compound & space group & system & method & remark & result \\
\hline
trigonal WMoP2Cl2 & No. 156 & neutral P vacancy defect (next to 3 W), 24-atom supercell, elemental reference states & PET-OMat-S (machine-learned potential) & doubtful: it includes the strain energy of another functional's geometry & E_form 1.8 eV \\
rhombohedral ordered Mg0.5Hg0.5Te(11-20) & No. 160 & 4.6 Å slab & PET-OMAD-S (machine-learned potential) & - & surface energy per unit area 0.2 J m⁻² \\
triclinic W2MoN3 & No. 1 & - & r²SCAN & - & calculated bandgap energy 0.0 eV \\
cubic Y3ScCu4 & No. 229 & - & PET-MAD-S 1.6 (machine-learned potential) & - & E_form -0.2 eV/atom \\
tetragonal Li3Ag2(110) & No. 123 & 6.7 Å slab & r²SCAN & doubtful & mean density of states in a window of roughly ±0.2 eV centred on E_F 0.341 states/eV per atom \\
rhombohedral Bi2Te3 & No. 166 & neutral Bi vacancy defect, periodic cell with 35 atoms & r2SCAN+D4 & doubtful: the moment doesn't fit the electron count, so bands are partly filled on this k-mesh & total spin magnetic moment of the cell 1.637 μB; maximum atom-resolved spin moment 0.198 μB \\
trigonal ZrTi2N3 & No. 164 & neutral Zr vacancy defect, periodic cell with 24 atoms & PW91 & - & mean density of states in a window of roughly ±0.4 eV centred on E_F 0.357 states/eV per atom \\
orthorhombic ZrO2 & No. 68 & Nb atom occupying a Zr lattice site, +2% biaxial strain in the (110) plane, 1/8 doping & PBEsol & - & unit-cell parameter a 4.989 Å; unit-cell edge length b 5.174 Å; c-axis lattice parameter 5.280 Å; mean distance between the dopant and its 4 nearest neighbours 2.005 Å; volume change per atom -0.404 % \\
tetragonal ordered Sc0.5Al0.5N & No. 123 & - & HSE06 & - & calculated bandgap energy 1.8 eV \\
trigonal Si3H & No. 164 & - & LDA & - & E_form 0.0 eV/atom \\
anatase TiO2 & No. 141 & neutral H interstitial defect, periodic cell with 30 atoms & PBEsol & - & largest displacement magnitude among host-lattice atoms 0.311 Å \\
Sb2Se3 & - & neutral Sb vacancy (6-fold site) in a sheet, 30-atom cell & PBE & - & vertical height h between the lowest and highest atoms 5.801 Å; average nearest-neighbor outward relaxation at the defect site 0.042 Å; largest displacement magnitude among host-lattice atoms 0.266 Å \\